Computed values

r²SCAN+rVV10 predicts that a surface Ru atom (bonded to 6 Al and 4 Ru, and to C and O of the adsorbate; level with the adsorbate-free surface's top heavy atom) beside intact adsorbed acetone on bare RuAl(110) surface (coverage 1.00 per nm²) has a shortest Ru–Al bond of 2.54 Å, a longest Ru-Al bond distance of 2.69 Å, a minimum bond distance r$_{min}$(Ru–Ru) of 2.88 Å, a longest Ru-Ru bond distance of 3.00 Å, a surface–adsorbate Ru–C bond length of 2.10 Å and a surface–adsorbate Ru–O bond length of 2.17 Å.